r²SCAN predicts that Sr2ZnO2ClBr (No. 107) has a lowest Γ-point phonon frequency excluding acoustic modes (imaginary reported as negative) of 82.11 cm^-1, an average electronic part of the relative permittivity of 3.608, a mean long-wavelength refractive index of 1.899 and a birefringence n∥ − n⊥ relative to the optic axis of -0.006.

r²SCAN predicts that CoCuPt8 (No. 65) has a lowest Γ-point phonon frequency excluding acoustic modes (imaginary reported as negative) of 59.18 cm^-1.

MACE-MPA-0+D3(BJ) (machine-learned potential) gives Bi2OS2 (No. 129) (-3% biaxial strain in the (110) plane) a lowest Γ-point phonon frequency excluding acoustic modes (imaginary reported as negative) of 24.91 cm^-1.

PBEsol predicts that ordered In0.5Al0.5Te (No. 166) has a lowest Γ-point phonon frequency excluding acoustic modes (imaginary reported as negative) of 64.22 cm^-1.

PBEsol predicts that CrB-type niobium monoboride (+4.5% biaxial strain in the (010) plane, other dimensions held) has a lowest Γ-point phonon frequency excluding acoustic modes (imaginary reported as negative) of 188.0 cm^-1.

r²SCAN predicts that ZrMoSn2S8 (No. 12) has a lowest Γ-point phonon frequency excluding acoustic modes (imaginary reported as negative) of -104.5 cm^-1.

r²SCAN gives In2CuGa3O6 (C2/m) a lowest Γ-point phonon frequency excluding acoustic modes (imaginary reported as negative) of 39.59 cm^-1.

MACE-MPA-0+D3(BJ) (machine-learned potential) gives ordered In0.2Ga0.8As0.4Sb0.6 (No. 44) (+2% biaxial strain in the (001) plane, other dimensions held) a lowest Γ-point phonon frequency excluding acoustic modes (imaginary reported as negative) of 44.13 cm^-1.

HSE06 predicts that LaNiAl3 (No. 119) (on the lattice of LaNiGa3) has a lowest Γ-point phonon frequency excluding acoustic modes (imaginary reported as negative) of 48.52 cm^-1.

EAM (force field) predicts that MgPt5 (Cmmm) (+0.75% uniaxial strain along [100]) has a lowest Γ-point phonon frequency excluding acoustic modes (imaginary reported as negative) of 83.48 cm^-1.

HSE06 gives MgBeAsH (No. 156) a lowest Γ-point phonon frequency excluding acoustic modes (imaginary reported as negative) of 119.0 cm^-1.

PET-OMat-S (machine-learned potential) predicts that NaAu2Cl3 (No. 139) (remark: doubtful: it relaxed to a cell whose proportions differ from the given one's by over 8%) has a lowest Γ-point phonon frequency excluding acoustic modes (imaginary reported as negative) of -99.51 cm^-1.

r²SCAN predicts that beta-HfMo2O8 (C2/c) has a lowest Γ-point phonon frequency excluding acoustic modes (imaginary reported as negative) of 68.79 cm^-1.

PBEsol predicts that In5N2PAs2 (No. 160) (+2.4% biaxial strain in the (0001) plane) has a lowest Γ-point phonon frequency excluding acoustic modes (imaginary reported as negative) of 32.31 cm^-1.

r²SCAN predicts that cubic antiperovskite Mg3NSb has a lowest Γ-point phonon frequency excluding acoustic modes (imaginary reported as negative) of 155.7 cm^-1, a directionally averaged lattice thermal conductivity κL at 300 K of 9.043 W/m-K and a lattice thermal conductivity (κxx + κyy + κzz)/3 at 300 K with one isotope per element of 9.293 W/m-K.

Stillinger-Weber (force field) predicts that ordered Cd0.6Hg0.4Se0.2Te0.8 (No. 160) has a lowest Γ-point phonon frequency excluding acoustic modes (imaginary reported as negative) of 25.97 cm^-1.

r2SCAN+D3(BJ) predicts that ordered Mg0.25Cd0.75Te (No. 160) has a lowest Γ-point phonon frequency excluding acoustic modes (imaginary reported as negative) of 23.66 cm^-1, an average electronic part of the relative permittivity of 6.737 and a mean long-wavelength refractive index of 2.596.

rev-vdW-DF2 predicts that HfS2 (hafnium disulfide) (No. 166) (at 1 GPa) has a lowest Γ-point phonon frequency excluding acoustic modes (imaginary reported as negative) of 144.6 cm^-1.

PET-MAD-S 1.6+D3(BJ) (machine-learned potential) gives Sn3Pb2Si3 (P3m1) (+1% biaxial strain in the (10-10) plane) a lowest Γ-point phonon frequency excluding acoustic modes (imaginary reported as negative) of 31.47 cm^-1.

PBEsol gives TiSiO4 (titanium orthosilicate) (No. 88) a lowest Γ-point phonon frequency excluding acoustic modes (imaginary reported as negative) of 223.0 cm^-1, an average electronic part of the relative permittivity of 6.163, a mean long-wavelength refractive index of 2.483 and a birefringence n∥ − n⊥ relative to the optic axis of -0.040.

r²SCAN predicts that RhAsSe (P213) (-1.5% biaxial strain in the (111) plane) has a lowest Γ-point phonon frequency excluding acoustic modes (imaginary reported as negative) of 130.0 cm^-1, an average electronic part of the relative permittivity of 18.48 and a mean long-wavelength refractive index of 4.298.

r²SCAN predicts that BaIn2P2 (No. 166) has a lowest Γ-point phonon frequency excluding acoustic modes (imaginary reported as negative) of 59.25 cm^-1, a directionally averaged lattice thermal conductivity κL at 300 K of 7.655 W/m-K, a phonon thermal conductivity perpendicular to the c-axis at 300 K of 8.310 W/m-K, a phonon thermal conductivity along the c-axis at 300 K of 6.346 W/m-K and a lattice thermal conductivity (κxx + κyy + κzz)/3 at 300 K with one isotope per element of 7.704 W/m-K.

r²SCAN predicts that Mn2YBiO6 (R3) has a lowest Γ-point phonon frequency excluding acoustic modes (imaginary reported as negative) of 108.6 cm^-1.

r²SCAN gives ordered ZnS0.75Se0.25 (No. 115) a lowest Γ-point phonon frequency excluding acoustic modes (imaginary reported as negative) of 68.36 cm^-1.

PET-OMat-S (machine-learned potential) gives SrAg2Y (No. 225) a lowest Γ-point phonon frequency excluding acoustic modes (imaginary reported as negative) of 52.38 cm^-1.

rVV10 predicts that BiSb3S4Te2 (No. 8) (+2% uniaxial strain along [010]) has a lowest Γ-point phonon frequency excluding acoustic modes (imaginary reported as negative) of -42.54 cm^-1.

PBEsol gives LaCeIr2Ga6 (No. 38) a lowest Γ-point phonon frequency excluding acoustic modes (imaginary reported as negative) of 47.09 cm^-1.

HSE12 predicts that Sc3AlN (No. 194) has a lowest Γ-point phonon frequency excluding acoustic modes (imaginary reported as negative) of 126.9 cm^-1.

PET-MAD-S 1.6 (machine-learned potential) predicts that GaAsO3 (No. 160) has a lowest Γ-point phonon frequency excluding acoustic modes (imaginary reported as negative) of 210.5 cm^-1.

PBEsol predicts that Rb2CrF4 (No. 139) has a lowest Γ-point phonon frequency excluding acoustic modes (imaginary reported as negative) of 70.50 cm^-1.

PBEsol gives thortveitite (Sc2Si2O7) (C2/m) (-1.5% biaxial strain in the (100) plane) a lowest Γ-point phonon frequency excluding acoustic modes (imaginary reported as negative) of 134.1 cm^-1, an average electronic part of the relative permittivity of 3.609 and a mean long-wavelength refractive index of 1.900. Measurements on unstrained Sc2Si2O7 (thortveitite, C2/m) find a refractive index of 1.809 (single crystal, at 589 nm, greatest principal value).

PBEsol predicts that PtZnGe4N4 (No. 132) (remark: doubtful: two programs disagree under PBEsol) has a lowest Γ-point phonon frequency excluding acoustic modes (imaginary reported as negative) of -92.38 cm^-1.